| Compound | Space group | Case | Method | Remark | non-radiative electron-capture barrier by Marcus theory, starting from charge state +3 [eV] | Marcus barrier for valence-band hole capture by the +2 charge state [eV] |
|---|---|---|---|---|---|---|
| monoclinic InGaZnO4 | P2/m | Sn–W complex (Sn_In–W_In), ordered cation sublattice, on the In site of 6 O neighbours (2.19 Å mean bond length) and the In site of 6 O neighbours (2.19 Å mean bond length), net spin 1 μB at +3, 2 μB at +2, in a metastable state at +3 | HISS | the pair isn't bound at some charges; such barriers missed their lab check, and real ones can be far lower | 0.02 | 0.50 |